Calculated properties

Compound  Symmetry  Case  Functional  Remark  Minimum optical phonon frequency ω$_{min}$ at the Γ point (imaginary modes negative) [cm⁻¹]
GaTaSe$_4$  P2/c  constrained to the InTaSe$_4$ lattice  PBEsol  doubtful: differences from other cells or methods may come from unequal k-meshes, smearings or other settings  -51.17
TiPd$_2$  I4/mmm  +3% uniaxial deformation along [100], cell otherwise fixed  r2SCAN  -  124.9
V4Rh  I4/m  on the lattice of Ta4Rh  SevenNet-l3i5 (machine-learned potential)  doubtful: it relaxed to a cell whose proportions differ from the given one's by over 8%  -99.96
RhNiZn$_2$  P4/mmm  -  SOGGA  -  86.79